Calculated properties

Task: estimate the r2SCAN result for interstitial O near the SiO2/Si0.5Ge0.5(001) interface, with Si0.5Ge0.5 strained to match Si (1.7 Å into the Si0.5Ge0.5 from interface 1, bonded to 2 Si at charge 0, bonded to 3 Si at charge -2) (remark: one site in one model; one charge is only metastable; its depth differs with its charge; the same calculation in HSE06 missed its lab check).
Answer: transition level above valence band of Si0.5Ge0.5 (0/-1) 4.04 eV and transition level above valence band of Si0.5Ge0.5 (0/-2) 2.18 eV